First-principles data

Within r2SCAN meta-GGA, ATO-type AlO₄P is found to have a magnetization M of 0.00 μB per atom. Rb2TeCl4 (space group I4/mmm) was studied in r²SCAN+rVV10, where its magnetization M equals 0.00 μB per atom. Within r²SCAN+rVV10, NbS₂ (space group No. 190) (remark: the magnetic order is undecided) is found to have a magnetization M of 0.28 μB per atom. CoNi2 (space group Cmcm) was studied in r2SCAN meta-GGA, where its magnetization M equals 1.12 μB per atom. Within r²SCAN+D4, ClLuSe (space group No. 59) is found to have a magnetization M of 0.00 μB per atom. Al₂BeP₄Si (space group No. 82) was studied in HSE06 hybrid DFT, where its magnetization M equals 0.00 μB per atom. Within r2SCAN meta-GGA, Ta3WSiB4 (space group Pmmn) is found to have a magnetization M of 0.00 μB per atom. Within r2SCAN meta-GGA, KHf5Ta3Sb4S24 (space group P312) is found to have a magnetization M of 0.00 μB per atom. ClLaTe (space group No. 62) was studied in r²SCAN+rVV10, where its magnetization M equals 0.00 μB per atom. NZr₂ (space group No. 141) was studied in GGA-PBEsol, where its magnetization M equals 0.00 μB per atom. Within GGA-PBEsol, BaGaK₂N₄Ta (space group No. 52) is found to have a magnetization M of 0.00 μB per atom. AsSiTa (space group No. 129) was studied in DFT-LDA, where its magnetization M equals 0.00 μB per atom. Within HSE06 hybrid DFT, GaPo₂Rb (space group No. 15) is found to have a magnetization M of 0.00 μB per atom. GaNa₁₀P₆Ta (space group No. 7) was studied in r2SCAN meta-GGA, where its magnetization M equals 0.00 μB per atom. Within r2SCAN meta-GGA, Ge₃Mn₇O₂₀ (space group No. 8) (remark: the magnetic order is undecided) is found to have a magnetization M of 0.10 μB per atom. Within r2SCAN meta-GGA, Ac3AlTe6 (space group P21212) is found to have a magnetization M of 0.00 μB per atom.